Simulation summary

gaseous Mo(OMe)4, name: tetramethoxomolybdenum by binary-encounter-Bethe (BEB) theory on G0W0 levels//ωB97X-D3(BJ) (remark: not checked against measurements; a ground state's spin is unsure) → total electron-impact ionization cross section at 8 eV 0.314 Å², total electron-impact ionization cross section at 10 eV 0.777 Å², total electron-impact ionization cross section at 12 eV 1.86 Å², total electron-impact ionization cross section at 15 eV 4.21 Å², total electron-impact ionization cross section at 20 eV 9.56 Å², total electron-impact ionization cross section at 30 eV 17.3 Å²
aqueous-phase reaction of H2O2 with the titanium silicate model cluster Ti(OSiH3)2(OH)–OSiH3 that breaks the Ti–O bond but preserves the O–O bond, 3 additional explicit H₂O, etchant at 1 mol L⁻¹, path starting with binding of the new group at the metal center by ωB97M-V/SMD//B3LYP-D4 (remark: this method missed its lab check; in ωB97M-V/SMD it lies below a neighboring minimum, so is no barrier from that side; includes the metal's uptake of water; the metal may hold too few waters; forms with a further bridge, which can be much lower, were left out) → Gibbs energy of the fourth transition state relative to the separated reactants (H transfer, 25 °C) 10.0 kJ/mol